Crystal, Space group, Case, Theory, Remark, Result, expt.
monoclinic Co2GeSi, #4, -, PBE, -, formation energy per atom -0.37 eV atom⁻¹, -
tetragonal CSi3, #115, "neutral antisite Si on the C sublattice (Si_C), periodic cell with 32 atoms", PBEsol, -, average outward displacement of the defect's nearest neighbors 0.347 Å; largest displacement magnitude among host-lattice atoms 0.350 Å, -
Nb2O5, Pmmn, "(010) surface, 19.3 Å film", r2SCAN, -, E_vac − E_VBM 6.09 eV, Nb2O5 (phase not stated): ionisation energy = 7.79 eV
monoclinic Ba7SrZn4S12, #6, -, PBE, -, formation energy per atom -1.66 eV atom⁻¹, -
hexagonal MgCd2S3, #186, "In substituting for Cd (In_Cd) (site 2 of 2), substitution level 1/12", PBE, -, energy of substitution 1.04 eV, -
In2TeSe, -, free-standing 2D crystal, HSE06@PBE, doubtful, E_vac − E_VBM 5.96 eV, -
CuAu-ordered AlInAs2, #115, -, PBE+D3, -, volume 26.2 Å3/atom, -
hexagonal Nb3S4, #176, "neutral C interstitial (C_i), periodic cell with 28 atoms", LDA, -, electronic DOS in a window of about ±0.4 eV centered on the Fermi energy 0.320 states/eV per atom, -
tetragonal PdZnAl4, #97, -, LDA, -, electronic DOS in a window of about ±0.4 eV centered on the Fermi energy 0.346 states/eV per atom, -
monoclinic NiCu, #12, "(0 0 1) surface plane, d_slab = 16.8 Å", LDA, -, nearest-neighbor distance averaged over all atoms 2.409 Å; z_max − z_min of the slab's atomic positions 15.59 Å; separation of the closest pair of atoms 2.385 Å, -
rhombohedral K2O6BrCl, #160, "neutral Cl vacancy defect (Vac_Cl), periodic cell with 70 atoms", r2SCAN, -, average outward displacement of the defect's nearest neighbors -0.412 Å; largest displacement magnitude among host-lattice atoms 1.236 Å, -
TiNbO4, I-4m2, "(100) surface, 3.9 Å film", PBE, -, electronic DOS in a window of about ±0.2 eV centered on the Fermi energy 0.420 states/eV per atom; largest single-site spin moment (m_max) 0.001 μB, -
rhombohedral AgInTe2, #166, "neutral antisite Te on the Ag sublattice (Te_Ag), periodic cell with 28 atoms", PBEsol, -, electronic DOS in a window of about ±0.4 eV centered on the Fermi energy 0.441 states/eV per atom, -
hexagonal MnCo, #187, -, r2SCAN, -, electronic DOS in a window of about ±0.2 eV centered on the Fermi energy 1.274 states/eV per atom; Fermi velocity averaged over the Fermi surface 3.220 10⁵ m/s, -
BeGeP2, I-42d, "Al substituting for Be, 1 in 8", r2SCAN, doubtful: it includes the strain energy of another functional's geometry, energy of substitution 0.70 eV, -
Ta2O5, Cmmm, "(010) surface, 6.5 Å film", PBE, doubtful: it includes the strain energy of another functional's geometry, specific surface energy 0.64 J m-2, -
Sr2MgH6, P-3m1, "neutral H vacancy, 27-atom cell", PBE0@PBE, doubtful, net magnetic moment of the simulation cell (spin only) 1 μB, -
Ir2RhAl3, P-3m1, -, MACE-MPA-0 (machine-learned potential), -, S-wave velocity of the polycrystalline material 3.047 km/s; ΘD (elastic) 424.8 K, -
FeB-type MnB, -, "(0 0 1) surface plane, d_slab = 6.1 Å", rev-vdW-DF2, -, electronic DOS in a window of about ±0.2 eV centered on the Fermi energy 0.773 states/eV per atom; spin polarisation near the Fermi level 25.67 %; largest single-site spin moment (m_max) 2.238 μB, -
trigonal WMo3SeTe7, #156, "neutral antisite W on the Mo sublattice (W_Mo) (site 3 of 3), 36-atom supercell, referenced to the pure elements", r2SCAN+rVV10, -, defect formation enthalpy ΔHf 0.54 eV, -
monoclinic In4Ga2P3Sb3, #5, -, LDA, -, formation energy per atom -0.17 eV atom⁻¹, -
trigonal PtCuSn2, #164, "(10-10) surface plane, d_slab = 7.1 Å", LDA, -, specific surface energy 1.12 J m-2, -
monoclinic Sc2Sb2S3Te3, #8, "free-standing 2D crystal, number of layers: 1", rev-vdW-DF2, doubtful, E_vac − E_VBM 5.62 eV, -
tetragonal SnSiO4, #113, "(0 0 1) surface plane, d_slab = 11.9 Å", PBE+D3(BJ), -, E_vac − E_VBM 5.27 eV, -
ilmenite-type LiNbO3, -, "(11-20) surface plane, d_slab = 5.2 Å", PBEsol, -, nearest-neighbor distance averaged over all atoms 1.886 Å; z_max − z_min of the slab's atomic positions 4.442 Å; separation of the closest pair of atoms 1.796 Å, -
Sb3GaSe4Te2, Cm, -, r2SCAN+D3(BJ), -, volume 28.0 Å3/atom, -
In2GaAlAs4, R3m, "neutral As-on-In antisite (site 1 of 2), 32-atom cell", PBEsol, doubtful, net magnetic moment of the simulation cell (spin only) 0.193 μB; largest single-site spin moment (m_max) 0.024 μB, -
HfC, -, "slab model of the (001) surface, with a thickness of about 14 Å", PBEsol, -, work function φ 4.18 eV, -
rhombohedral ScInN2, #166, "(10-10) surface plane, d_slab = 5.6 Å", PBEsol, -, work function φ 4.64 eV, -
orthorhombic ScNbSi2, #31, -, PBEsol, -, volume 16.1 Å3/atom, -
AlBN2, Pmc21, "(010) surface, 5.0 Å film", LDA, -, EA 3.39 eV, -
CdMg3F8, C2/m, "O substituting for F (site 3 of 3), 12.5% O", r2SCAN, -, lattice parameter along the a axis 9.217 Å; lattice parameter b 6.391 Å; lattice parameter c 4.857 Å; average nearest-neighbor distance at the 3-coordinate dopant site 2.086 Å; ΔV/V (per-atom volumes) 1.094 %, -